First-principles data

| Formula | Symmetry | System | Method | Seebeck coefficient at 600 K and an electron concentration of 10¹⁹ cm⁻³ in the constant relaxation time approximation [uV/K] | m*$_{cond}$ (10¹⁹ electrons/cm³, 600 K) [m_0] | Electron Fermi-surface complexity factor (carrier density 10¹⁹ cm⁻³, T = 600 K) | Peak thermoelectric power factor (PF) for electrons at 600 K with a constant relaxation time of 10 fs [μW/(cm K²)] | n-type PF_max (best axis, 600 K, τ = 10 fs) [μW/(cm K²)] | n-type power factor anisotropy at 600 K (best-axis peak over worst-axis value at the same doping) |
|---|---|---|---|---|---|---|---|---|---|
| triclinic thallium rhodium sulfide (TlRh$_{5}$S$_{8}$) | P$\bar{1}$ | temperature: 600, bands: hse06, doping: 19 | Boltzmann transport at a constant relaxation time (r2SCAN's bands fitted to HSE06's, with spin-orbit coupling) | -417 | 0.81 | 2.0 | 18.2 | 20.3 | 1.4 |
| Tl3GeTe3 | R-3 | temperature: 600, bands: hse06, doping: 19 | Boltzmann transport at a constant relaxation time (r2SCAN's bands fitted to HSE06's, with spin-orbit coupling) | -432 | 0.60 | 3.7 | 28.8 | 33.5 | 1.7 |
| CaPbSnTe3 | I4mm | temperature: 600, bands: hse06, doping: 19 | Boltzmann transport at a constant relaxation time (r2SCAN's bands fitted to HSE06's, with spin-orbit coupling) | -280 | 0.17 | 4.2 | 20.7 | 29.2 | 7.4 |
| trigonal Pb$_{2}$GeTeSe$_{2}$ | P3m1 | temperature: 600, bands: hse06, doping: 19 | Boltzmann transport at a constant relaxation time (r2SCAN's bands fitted to HSE06's, with spin-orbit coupling) | -259 | 0.17 | 3.1 | 25.0 | 25.6 | 1.0 |
| tetragonal CuAuGaAlTe$_{4}$ | I$\bar{4}$ | temperature: 600, bands: hse06, doping: 19 | Boltzmann transport at a constant relaxation time (r2SCAN's bands fitted to HSE06's, with spin-orbit coupling) | -240 | 0.19 | 2.0 | 13.6 | 17.0 | 2.6 |
| TlNbS3 | Pnma | temperature: 600, bands: hse06, doping: 19 | Boltzmann transport at a constant relaxation time (r2SCAN's bands fitted to HSE06's, with spin-orbit coupling) | -452 | 1.05 | 2.0 | 22.0 | 61.2 | 45.9 |
| orthorhombic Ag$_{2}$ZnSiTe$_{4}$ | Pmn2$_{1}$ | temperature: 600, bands: hse06, doping: 19 | Boltzmann transport at a constant relaxation time (r2SCAN's bands fitted to HSE06's, with spin-orbit coupling) | -205 | 0.21 | 1.1 | 21.2 | 61.5 | 33.9 |